Simulation summary

formula & symmetry & case & theory & result \\
\hline
ZrNBr & - & free-standing 2D crystal, ε$_{biax}$ = +2% in plane & LDA & strain energy 9.904 meV/atom; average in-plane stress (tensile positive) 3.276 N/m \\
wurtzite GaP & - & under uniaxial strain of +1.6% in the [11-20] direction & GFN1-xTB (tight binding) & strain energy 1.817 meV/atom; uniaxial stress (+ tensile, − compressive) 1.605 GPa \\
ZrHf$_{3}$O$_{8}$ & Amm2 & (010)-plane biaxial strain: -1.5% & PBEsol & strain energy 5.321 meV/atom; mean biaxial stress (tension positive) -5.067 GPa \\
anatase (TiO$_{2}$) & - & (110)-plane biaxial strain: -2% & RPBE & strain energy 6.243 meV/atom; mean biaxial stress (tension positive) -4.172 GPa \\
MnTe & P6$_{3}$/mmc & (0001) plane strained biaxially by -1.5%, remaining dimensions unchanged & CHGNet 0.3.0 (machine-learned potential) & strain energy 4.151 meV/atom; mean biaxial stress (tension positive) -2.302 GPa \\
HgCd$_{3}$Te$_{4}$ & P-43m & (001)-plane biaxial strain: +2% & BLYP & strain energy 2.914 meV/atom; mean biaxial stress (tension positive) 0.628 GPa \\
La$_{2}$Sr$_{3}$K$_{2}$O$_{7}$ & Immm & uniaxial ε_[100] = +2.4%, ε$_{⊥}$ = 0 & PET-OMAD-S (machine-learned potential) & strain energy 4.300 meV/atom; uniaxial stress (+ tensile, − compressive) 2.949 GPa \\
SnGeSi4N8 & Pm & +3% biaxial strain in the (001) plane, other dimensions held & GFN1-xTB (tight binding) & strain energy 21.46 meV/atom; mean biaxial stress (tension positive) 9.296 GPa \\